{"compound": "cubic Sr2MnTiO6", "space_group": "Fm-3m", "system": "T = 300 K", "method": "r²SCAN+U", "median free path of the heat carriers [nm]": 6.2, "median v_g (heat carriers) [km s⁻¹]": 4.2, "median lifetime of heat-carrying phonons [ps]": 2.0}
{"compound": "tetragonal Al2GeTe", "space_group": "I-42d", "system": "T = 300 K", "method": "r²SCAN+rVV10", "frequency at which the normalised accumulated lattice thermal conductivity reaches 50% [cm⁻¹]": 43, "frequency at which the normalised accumulated lattice thermal conductivity reaches 90% [cm⁻¹]": 94}
{"compound": "GaCr3VTe8", "space_group": "R3m", "method": "r²SCAN+rVV10", "remark": "without LO-TO splitting", "maximum zone-center phonon frequency (no LO-TO splitting) [cm⁻¹]": 241}
{"compound": "RuPSe", "space_group": "P21/c", "system": "at 300 K", "method": "r²SCAN", "lattice thermal conductivity [W/m·K]": 28, "lattice thermal conductivity without isotope scattering [W/m·K]": 30, "lattice thermal conductivity at a grain size of 100 nm [W/m·K]": 13, "lattice thermal diffusivity [mm²/s]": 12, "C_V [MJ/(m³ K)]": 2.22, "heat-capacity-weighted anharmonic phonon linewidth as a percentage of frequency": 0.23}
{"compound": "tetragonal EuFe4Al8", "space_group": "I4/mmm", "method": "r²SCAN", "per-axis rms displacement of Eu atoms from equilibrium at 0 K [Å]": 0.033, "per-axis rms displacement of Fe atoms from equilibrium at 0 K [Å]": 0.040, "per-axis rms displacement of Al atoms from equilibrium at 0 K [Å]": 0.051}
{"compound": "monoclinic Pd8Cu2Ag", "space_group": "C2/m", "system": "Cu 2p core electrons, reference: copper, in space group 225", "method": "r²SCAN", "core-electron binding energy (CEBE) measured from the Fermi level [eV]": 931.66, "core-level binding energy shift [eV]": -1.04, "initial-state contribution to the core-level shift [eV]": -1.10, "relaxation contribution to the binding energy shift [eV]": 0.06}
{"compound": "BaMg3GeN4", "space_group": "Cm", "system": "at 300 K", "method": "r²SCAN", "frequency at which the normalised accumulated lattice thermal conductivity reaches 50% [cm⁻¹]": 64, "frequency at which the normalised accumulated lattice thermal conductivity reaches 90% [cm⁻¹]": 299}
{"compound": "α-PbO2-type magnesium hydride", "method": "r²SCAN", "Frohlich constant for electrons": 1.27, "polaron binding energy E_pol (electron) [meV]": 176, "effective mass of the electron polaron [m_0]": 0.68, "Frohlich coupling strength for holes": 1.90, "E_bind of the hole polaron [meV]": 266, "m_pol (holes) [m_0]": 1.7}
{"compound": "tetragonal SnF4 (tin(IV) fluoride)", "space_group": "I4/mmm", "method": "r²SCAN+rVV10 and r²SCAN", "Frohlich constant for electrons": 3.98, "polaron binding energy E_pol (electron) [meV]": 185, "effective mass of the electron polaron [m_0]": 1.4, "Frohlich coupling strength for holes": 10.9, "mean LO phonon frequency ω_LO [meV]": 44}
{"compound": "monoclinic Ba2VO(PO4)2", "space_group": "C2/c", "method": "r²SCAN+U", "per-axis rms displacement of Ba atoms from equilibrium at 0 K [Å]": 0.039, "per-axis rms displacement of V atoms from equilibrium at 0 K [Å]": 0.040, "per-axis rms displacement of P atoms from equilibrium at 0 K [Å]": 0.042, "per-axis rms displacement of O atoms from equilibrium at 0 K [Å]": 0.063}
{"compound": "cubic SrCa3O4", "space_group": "Pm-3m", "method": "r²SCAN", "average on-site force constant of Sr [N/m]": 188, "average on-site force constant of Ca [N/m]": 125, "average on-site force constant of O [N/m]": 110}
{"compound": "orthorhombic Sr3Mo2N6", "space_group": "Imm2", "method": "r²SCAN", "elastic tensor component C11 [GPa]": 193, "elastic tensor component C12 [GPa]": 59.8, "elastic tensor component C13 [GPa]": 75.9, "elastic tensor component C22 [GPa]": 186, "elastic tensor component C23 [GPa]": 68.7, "elastic tensor component C33 [GPa]": 50.0}
{"compound": "monoclinic AgIn(SeO4)2", "space_group": "C2/m", "system": "T = 300 K", "method": "r²SCAN", "phonon thermal conductivity along the a axis [W/m·K]": 0.94, "phonon thermal conductivity along b [W/m·K]": 1.7, "c-axis lattice thermal conductivity [W/m·K]": 0.79}
{"compound": "TlSe-type InGaSe2", "space_group": "I4/mcm", "system": "p-type transport", "method": "HSE06 + SOC", "maximum S²σ/τ at 300 K [×10¹⁰ W/(m K² s)]": 8.5, "maximum S²σ/τ at 600 K [×10¹⁰ W/(m K² s)]": 18, "maximum S²σ/τ at 900 K [×10¹⁰ W/(m K² s)]": 26}
{"compound": "rhombohedral TlLuS2", "space_group": "R-3m", "system": "p-type transport", "method": "HSE06 + SOC", "absolute Seebeck coefficient S(T = 900 K) at doping level N = 1e+18 cm⁻³ [uV/K]": 523, "absolute Seebeck coefficient S(T = 900 K) at doping level N = 1e+19 cm⁻³ [uV/K]": 327, "absolute Seebeck coefficient S(T = 900 K) at doping level N = 1e+20 cm⁻³ [uV/K]": 149}
{"compound": "tetragonal Sr3SiO5 (tristrontium silicate)", "space_group": "P4/ncc", "method": "r²SCAN", "highest LO frequency of the IR-active modes [cm⁻¹]": 993}
{"compound": "BaSr2Hf2O7", "space_group": "I4/mmm", "method": "r²SCAN", "nearest-neighbour Hf–O distance [Å]": 2.05, "nearest-neighbour Sr–O distance [Å]": 2.40, "nearest-neighbour Ba–O distance [Å]": 2.93}
{"compound": "monoclinic Fe3Ga4", "space_group": "C2/m", "method": "r²SCAN", "per-axis rms displacement of Fe atoms from equilibrium at 298 K [Å]": 0.073, "per-axis rms displacement of Ga atoms from equilibrium at 298 K [Å]": 0.092}
{"compound": "layered perovskite calcium pyroniobate", "space_group": "P21", "system": "negative charge carriers (e⁻)", "method": "HSE06 + SOC", "(PF/τ)_max (300 K, abs(S) ≥ 100 μV/K) [×10¹⁰ W/(m K² s)]": 4.5}
{"compound": "cubic Ba2RuH6", "space_group": "Fm-3m", "system": "negative charge carriers (e⁻)", "method": "HSE06 + SOC", "absolute Seebeck coefficient S(T = 600 K) at doping level N = 1e+18 cm⁻³ [uV/K]": -752, "absolute Seebeck coefficient S(T = 600 K) at doping level N = 1e+19 cm⁻³ [uV/K]": -554, "absolute Seebeck coefficient S(T = 600 K) at doping level N = 1e+20 cm⁻³ [uV/K]": -355, "absolute Seebeck coefficient S(T = 600 K) at doping level N = 1e+21 cm⁻³ [uV/K]": -156}
{"compound": "monoclinic In3AsSe3", "space_group": "Cm", "system": "negative charge carriers (e⁻)", "method": "HSE06 + SOC", "maximum S²σ/τ at 300 K [×10¹⁰ W/(m K² s)]": 1.4, "maximum S²σ/τ at 600 K [×10¹⁰ W/(m K² s)]": 3.7, "maximum S²σ/τ at 900 K [×10¹⁰ W/(m K² s)]": 6.7}
{"compound": "B1 yttrium nitride", "method": "r²SCAN", "ion-clamped dielectric constant": 9.56, "ε_ionic": 69.4, "refractive index": 3.09, "refractive index anisotropy (Δn)": 0.000, "electronic zero-frequency reflectivity R(0)": 0.261, "optical polarizability [Å³ per formula unit]": 5.19}
{"compound": "orthorhombic LiGaS2 (lithium thiogallate)", "space_group": "Pna21", "system": "p-type transport", "method": "HSE06 + SOC", "(PF/τ)_max (300 K, abs(S) ≥ 100 μV/K) [×10¹⁰ W/(m K² s)]": 7.4}
{"compound": "orthorhombic NdCrS3", "space_group": "Pnma", "system": "T = 600 K", "method": "r²SCAN", "lattice thermal conductivity [W/m·K]": 2.5, "lattice thermal conductivity without isotope scattering [W/m·K]": 2.5, "lattice thermal conductivity at a grain size of 100 nm [W/m·K]": 2.0, "lattice thermal diffusivity [mm²/s]": 1.2, "C_V [MJ/(m³ K)]": 2.10, "heat-capacity-weighted anharmonic phonon linewidth as a percentage of frequency": 2.3}
{"compound": "monoclinic Bi4Te5Se", "space_group": "C2/m", "method": "HSE06 + SOC", "Seebeck coefficient S of the undoped material at 300 K along the principal axis of lowest conductivity [uV/K]": 12, "Seebeck coefficient S of the undoped material at 600 K along the principal axis of lowest conductivity [uV/K]": 49, "Seebeck coefficient S of the undoped material at 900 K along the principal axis of lowest conductivity [uV/K]": 60}
{"compound": "rhombohedral BiCr3(BO3)4", "space_group": "R32", "system": "T = 600 K", "method": "r²SCAN+U", "third- to second-order force ratio F_3/F_2 in percent at classical thermal displacements": 18, "four-phonon percentage of the total scattering rate of heat-carrying phonons": 14, "coherence contribution to lattice thermal conductivity in percent": 17}
{"compound": "V2MoO8", "space_group": "C2/m", "system": "electrons", "method": "r²SCAN + SOC", "remark": "The undoped crystal's own electrons and holes change the coefficient by 10 μV/K or more up to 10¹⁹ per cm³ at 300 K, up to 10¹⁹ at 600 K and up to 10²⁰ at 900 K, and the second set's often at heavier doping and lower temperature too. Those values hang on the gap, and on giving electrons and holes the same relaxation time. r2SCAN usually makes a gap too narrow. HSE06 gives these bands a gap of 0.82 eV", "absolute Seebeck coefficient S(T = 300 K) at doping level N = 1e+18 cm⁻³ [uV/K]": -185, "absolute Seebeck coefficient S(T = 300 K) at doping level N = 1e+19 cm⁻³ [uV/K]": -176, "absolute Seebeck coefficient S(T = 300 K) at doping level N = 1e+20 cm⁻³ [uV/K]": -47}
{"compound": "orthorhombic Ca3MnN4", "space_group": "Pnma", "method": "r²SCAN", "heat of formation [eV per atom]": -0.94}
{"compound": "Ba3Ge2B6O16", "space_group": "P-1", "system": "holes", "method": "r²SCAN + SOC", "remark": "The holes are so heavy that they may hop rather than move in bands, which the calculation assumes", "maximum S²σ/τ at 300 K [×10¹⁰ W/(m K² s)]": 5.7, "maximum S²σ/τ at 600 K [×10¹⁰ W/(m K² s)]": 5.6, "maximum S²σ/τ at 900 K [×10¹⁰ W/(m K² s)]": 5.0}
{"compound": "Sr2PdHfO6", "space_group": "P21/c", "method": "r²SCAN", "average on-site force constant of Sr [N/m]": 103, "average on-site force constant of Pd [N/m]": 600, "average on-site force constant of Hf [N/m]": 375, "average on-site force constant of O [N/m]": 195}
{"compound": "6H-cadmium iodide", "space_group": "P3m1", "method": "r²SCAN+rVV10", "nearest-neighbour Cd–I distance [Å]": 2.99}
{"compound": "monoclinic Mg2Ge2As3P", "space_group": "C2", "system": "T = 300 K", "method": "r²SCAN", "frequency at which the normalised accumulated lattice thermal conductivity reaches 50% [cm⁻¹]": 44, "frequency at which the normalised accumulated lattice thermal conductivity reaches 90% [cm⁻¹]": 107}